First-principles data

As-site O (OAs) in zinc-blende gallium(III) arsenide [F-43m] (q = +1) was studied in r2SCAN meta-GGA, where its distance from O to Ga (the 3 nearest Ga) equals 2.02 Å, its stretching force constant between O and Ga (the 3 nearest Ga) equals 3.5 eV/Å², its distance from O to Ga (the 4th nearest Ga) equals 3.40 Å and its stretching force constant between O and Ga (the 4th nearest Ga) equals -0.7 eV/Å².